Relaxed structures from a DFT study of the reaction Cl* → Cl(g) (desorption of a radical) at a surface In atom on otherwise H-covered InN(0001)-2×2 with N adatoms

They can include metastable forms and reference structures, such as a clean host or a free molecule. Learned potentials proposed many of the starting structures, and made any amorphous part.

A slab (B3F9H14In48N51), relaxed in r2SCAN+rVV10 with the first 45 atoms held:
125
Lattice="12.2549 0 0 -6.1275 10.6131 0 0 0 27.5" pbc="T T F"
F 3.507 1.156 6
F 9.5 2.459 6
F -0.753 3.46 6
F -2.62 4.693 6
F 3.373 5.997 6
F 5.375 6.998 6
F 3.507 8.231 6
F -2.754 9.535 6
F -0.753 10.536 6
B 4.085 0 6.457
B -2.042 3.538 6.457
B 4.085 7.075 6.457
H 10.213 0 6.987
H 1.021 1.769 6.987
H 7.149 1.769 6.987
H 4.085 3.538 6.987
H 1.021 5.307 6.987
H 7.149 5.307 6.987
H -2.043 7.075 6.987
H -5.106 8.844 6.987
H 1.021 8.844 6.987
N 4.085 0 7.997
N 10.213 0 7.997
N 1.021 1.769 7.997
N 7.149 1.769 7.997
N -2.042 3.538 7.997
N 4.085 3.538 7.997
N 1.021 5.307 7.997
N 7.149 5.307 7.997
N -2.043 7.075 7.997
N 4.085 7.075 7.997
N -5.106 8.844 7.997
N 1.021 8.844 7.997
In 2.042 0 8.685
In 8.17 0 8.685
In -1.021 1.769 8.685
In 5.106 1.769 8.685
In 2.042 3.538 8.685
In 8.17 3.538 8.685
In -1.021 5.307 8.685
In 5.106 5.307 8.685
In -4.085 7.075 8.685
In 2.042 7.075 8.685
In -1.021 8.844 8.685
In 5.106 8.844 8.685
N 8.174 0.013 10.836
N 5.116 1.777 10.834
N 2.048 3.547 10.849
N 8.164 3.524 10.846
N -1.019 5.319 10.834
N 5.097 5.302 10.846
N -4.076 7.085 10.836
N 2.043 7.065 10.846
N -1.03 8.833 10.846
N 5.108 8.848 10.834
N 11.228 1.761 10.861
N -4.089 10.603 10.861
In 4.103 0.012 11.534
In 1.021 1.768 11.535
In -2.041 3.559 11.534
In 7.149 5.306 11.507
In 1.021 8.844 11.507
In 7.135 1.769 11.577
In 4.103 3.525 11.561
In 1.001 5.316 11.561
In -2.035 7.064 11.577
In 4.091 7.086 11.55
In 7.129 8.835 11.561
In 4.087 10.591 11.561
N 7.15 5.309 13.635
N 1.023 8.847 13.635
N 4.126 0.03 13.713
N 1.023 1.771 13.705
N 7.114 1.768 13.744
N 4.124 3.51 13.73
N -2.037 3.588 13.713
N 0.978 5.326 13.73
N -2.026 7.045 13.744
N 4.104 7.108 13.726
N 7.105 8.824 13.731
N 4.089 10.565 13.731
In 11.191 1.773 14.295
In 2.064 3.575 14.304
In -4.06 10.579 14.295
In 8.153 3.56 14.363
In 5.134 5.318 14.363
In 8.162 7.047 14.372
In 2.038 7.105 14.363
In -0.993 8.841 14.363
In 2.022 10.592 14.372
In 5.109 1.767 14.572
In -1.024 5.308 14.572
In 5.104 8.84 14.572
N 11.229 1.773 16.461
N 2.045 3.543 16.468
N 8.143 3.588 16.485
N 5.163 5.315 16.485
N 8.146 7.027 16.492
N 2.021 7.129 16.485
N -0.964 8.846 16.485
N -4.079 10.611 16.461
N 2.012 10.568 16.492
In 1.021 1.768 16.775
N 5.103 1.772 16.92
N -1.017 5.305 16.92
N 5.11 8.851 16.921
In 10.116 0.122 17.331
In 7.314 1.772 17.308
In 10.115 3.421 17.333
In 4.033 3.686 17.33
In 1.175 5.336 17.33
In 7.149 5.307 17.317
In 4.005 6.937 17.312
In -2.122 7.22 17.308
In -4.953 8.821 17.331
In 1.021 8.845 17.317
In -2.095 10.471 17.333
N 9.208 1.772 18.568
N 3.058 5.297 18.568
N -3.069 8.861 18.568
H 7.144 5.298 19.077
H 1.016 8.836 19.077
H 9.191 1.773 19.588
H 3.067 5.312 19.588
H -3.06 8.846 19.588
